{"formula": "CsCl-type AgZn", "case": "r2SCAN structure", "xc": "LAK", "Sharvin conductance per unit area through the (001) plane [×10¹⁵ S/m²]": 0.908, "Sharvin conductance per unit area through the (110) plane [×10¹⁵ S/m²]": 0.891, "Sharvin conductance per unit area through the (111) plane [×10¹⁵ S/m²]": 0.945}
{"formula": "GeO₂-covered Ge(111)", "case": "O atom (bonded to 2 Ge at 1.73 to 1.74 Å with an angle of 142°; 5.7 Å into the amorphous GeO2 from the interface) in a stack", "xc": "HSE06", "remark": "one small model of the interface", "net charge on O from ground-state IAO population analysis [e]": -0.83}
{"formula": "product complex of the gas-phase silylation Nb(N(CH3)2)5 + SiH4 → Nb(N(CH3)2)4(SiH3) + HN(CH3)2", "case": "singlet", "xc": "PBE0-D3(BJ)//ωB97X-D3(BJ)", "remark": "not checked against measurements", "ΔH_298 with respect to the isolated reactants [kJ/mol]": 13.3}
{"formula": "a-InGaZnO₄ at a low density of 5.24 g/cm³", "case": "Zn atom (neighbours O at 1.85, 1.90 and 2.06 Å; nearest metal Ga at 2.97 Å; 6.06 Å from the defect) at an O vacancy (charge +1; the missing O was bonded to 2 In and 1 Ga; nearest metals In at 2.4 Å, In at 2.5 Å, Ga at 3.1 Å, Ga at 3.1 Å and In at 3.5 Å)", "xc": "r2SCAN", "remark": "not checked against measurements; a learned potential made the glass; the isotropic part lacks core polarization; this form is never the stable one in HSE06", "Fermi contact term a_iso for ⁶⁷Zn [MHz]": 80.6, "⁶⁷Zn hyperfine tensor eigenvalue closest to zero [MHz]": 71.7, "⁶⁷Zn HFC tensor principal value of intermediate magnitude [MHz]": 77.1, "⁶⁷Zn hyperfine principal value (largest in magnitude) [MHz]": 93.1}
{"formula": "N vacancy near the interface of SiO₂ on Si₃N₄", "case": "3.6 Å into the amorphous Si3N4 from interface 2, at a site bonded to 3 Si", "xc": "r2SCAN", "remark": "one site in one model; the glass itself may hold the carrier; not converged with the cell's size; the same calculation in HSE06 missed its lab check", "(+1/0) charge transition level above the a-Si₃N₄ VBM [eV]": 0.95}
{"formula": "H-terminated Si(111) (initially one H per surface Si) with 7.8 H atoms per nm² replaced by Br", "case": "recoil ejection of Br from the surface, kick along the outward normal to the Br atom, which has 1 Br-Si bond to the surface and is outermost, 1.15 nm² cell at 0 K, one trajectory after a recoil of 4.803 eV", "xc": "r²SCAN molecular dynamics", "potential energy gain after 16.26 fs [eV]": 0.84, "potential energy gain after 35.26 fs [eV]": 1.82, "potential energy gain after 54.24 fs [eV]": 2.67, "potential energy gain after 82.06 fs [eV]": 3.56, "potential energy gain after 117.83 fs [eV]": 4.02}
{"formula": "PF adsorbate on the Al/Co-terminated CoAl(110) facet", "xc": "rev-vdW-DF2", "Bader charge on the adsorbate (net) [e]": -0.63, "work-function difference between the surface with and without the adsorbate, one adsorbate per 0.91 nm² [eV]": 0.11, "highest unscaled harmonic adsorbate frequency ω_max [cm^-1]": 790}
{"formula": "the reaction CH3CH2CH2CH3* → CH3CH2CH2CH2* + H* on Pt(111)", "xc": "r²SCAN+rVV10//rev-vdW-DF2", "remark": "not checked against measurements", "ΔE_rxn (species adsorbed separately) [eV]": -0.25}
{"formula": "amorphous indium-zinc oxide (1:2 In:Zn)", "case": "O atom (bonded to 1 In and 3 Zn; 3.92 Å from the defect) at an O vacancy (charge 0; the missing O was bonded to 2 In and 2 Zn; nearest metals In at 1.5 Å, Zn at 1.9 Å, In at 2.6 Å, Zn at 3.0 Å and Zn at 3.0 Å)", "xc": "r2SCAN", "remark": "not checked against measurements; a learned potential made the glass; with the core hole its sign may differ", "ΔEB(O 1s, initial state) with respect to the pristine-film O average [eV]": 0.27, "initial-state oxygen 1s core-electron binding energy minus that of the same atom without the defect [eV]": 0.00}
{"formula": "ethanethiol/Ru(0001) adsorption system with a bare substrate surface", "case": "coverage 0.99 per nm², intact", "xc": "r²SCAN+rVV10", "remark": "this method missed its lab check; at best metastable, as a reacted form is lower in r2SCAN+rVV10", "adsorption energy, negative when adsorption is favourable [eV]": -1.94}
{"formula": "bare TiN(100)", "case": "surface Ti atom (bonded to 5 N, and to Co of the adsorbate; 0.1 Å below the adsorbate-free surface's top heavy atom) beside intact adsorbed CoCp(CO)2, coverage 0.86 per nm²", "xc": "r²SCAN+rVV10", "remark": "partly dissociated, with a bond stretched by over 18%", "minimum bond distance r_min(Ti–N) [Å]": 2.04, "maximum Ti–N bond length [Å]": 2.18, "distance from surface Ti to the bonded Co atom of the adsorbate [Å]": 2.69}
{"formula": "gas-phase reaction NbH5 → NbH4 + H", "xc": "PBE0-D3(BJ)", "remark": "not checked against measurements", "bond dissociation enthalpy (BDE) at 298 K [kJ/mol]": 225.6, "entropy change of the reaction at 298 K and 1 bar [J/(mol K)]": 99}